When Zn5Sc2Lu4Si (Cm, No. 8) is calculated with vdW-DF-cx (remark: doubtful: it includes the strain energy of another functional's geometry), the Sc6Zn5Si–Lu6Zn5Si mixing energy (Cmmm endmembers as reference) is 2.516 meV/atom.